First-principles data

DFT-r2SCAN run on PbS₂Sn(10-10) surface (P-3m1), 4.7 Å thick finished: IP = 4.90 eV
r2SCAN+D3(BJ) run on Se₄SnZr (Cmc2₁), freestanding sheet, thickness of 3 layers finished: IP = 5.04 eV
DFT (LDA) run on ordered Sr₀.₅Ca₀.₅O(110) surface (P4/mmm), 22.3 Å thick finished: IP = 3.49 eV
r2SCAN+rVV10 run on ZrS2I2, As substituting for S (site 2 of 2) in a sheet, 1 in 12 finished: IP = 5.75 eV
rVV10 run on SSe₃Sn₃ (P2₁/m), freestanding sheet, thickness of 2 layers finished: IP = 5.02 eV
TASK run on BaPdS₂, thin film exposing the (110) face, film thickness ~11 Å finished: IP = 3.13 eV
HISS+SOC run on AsBr₆CdTl(11-20) surface (P312), 10.4 Å thick finished: IP = 7.43 eV
DFT-HSE06 run on B₂NP(110) surface (Pmc2₁), 7.5 Å thick finished: IP = 5.69 eV
HISS+SOC run on CuInTe₂(100) surface (Pmn2₁), 8.8 Å thick finished: IP = 5.33 eV
BEEF-vdW run on CdSeTe₄Zn₄(100) surface (Imm2), 6.4 Å thick finished: IP = 5.57 eV
r2SCAN+rVV10 run on LaO₂(010) surface (Immm), 13.2 Å thick finished: IP = 4.99 eV
DFT-HSE06 run on Cu₂GaInSe₂Te₂(100) surface (C2), 11.8 Å thick finished: IP = 5.24 eV
DFT-HSE06 run on In2AlAs3 (Cmc21), (110) surface, 12.4 Å film finished: IP = 5.55 eV
DFT-HSE06 run on F₃Ni, thin film exposing the (11-20) face, thickness ≈ 10 Å, Cl substituted for the outermost F finished: IP = 7.77 eV
BEEF-vdW run on AlCOY(11-20) surface (P6₃mc), 3.4 Å thick finished: IP = 3.83 eV
HISS run on ordered Cd₀.₅Hg₀.₅Te(110) surface (I-42d), 9.2 Å thick finished: IP = 5.78 eV